First-principles data

compound & system & theory & remark & result \\
\hline
free-standing ($\bar{1}$11) slab of monoclinic (P21/c) Hf$_{0.5}$Zr$_{0.5}$O$_{2}$ with 6 cation layers & Hf and Zr in alternate planes, with 2 H2O taken up on each face, doped with 2 La for Hf and 1 O vacancy per 44 Å² cell, dopants in the outermost cation layer at the face with the higher vacuum level before doping & LDA on r²SCAN+rVV10 geometries & not checked against measurements; includes a lasting rearrangement of the host & solution energy (taking up hexagonal La2O3 and giving off monoclinic HfO2) -0.273 eV per La \\
a free-standing (111) film of 6 cation layers cut from polar orthorhombic (Pca21) HfO2 & polar axis c, with 1 × (OH⁻ added on the positive face and H⁺ added on the negative face), doped with 2 La for Hf and 1 O vacancy per 45 Å² cell, dopants in the middle layers & r²SCAN on r²SCAN+rVV10 geometries & not checked against measurements & solution energy (taking up hexagonal La2O3 and giving off monoclinic HfO2) 0.462 eV per La \\
free-standing (111) slab of monoclinic (P21/c) ZrO$_{2}$ with 6 cation layers & La-doped in the top cation layer, 2 La on Zr sites and 1 oxygen vacancy per 49 Å², unpassivated & r²SCAN on r²SCAN+rVV10 geometries & not checked against measurements & solution energy (taking up hexagonal La2O3 and giving off monoclinic ZrO2) -0.723 eV per La; change on doping in the vacuum-level step (face near the dopants minus far face) -0.53 eV \\
unsupported (110) slab of rutile TiO$_{2}$ (space group P42/mnm) containing 6 cation layers & 2×1 supercell, non-passivated, 1 La_Ti and 1 F_O in each 38 Å² cell, dopants placed in the outermost cation layer & PBEsol on r²SCAN+rVV10 geometries & not checked against measurements & solution energy (taking up hexagonal La2O3 and HF and giving off rutile TiO2 and H2O) -0.476 eV per La; change on doping in the vacuum-level step (face near the dopants minus far face) -2.54 eV \\